formula	case	functional	remark	C_Q (e²qQ/h) of ⁷¹Ga [MHz]
a-InGaZnO4 obtained at a quenching rate of 3 K ps⁻¹	Ga atom (bonded to 4 O at 1.81 to 1.93 Å), defect-free, melt-quenched sample 2	LAK on r²SCAN geometries	such values missed their lab check; a learned potential made the glass	-16.6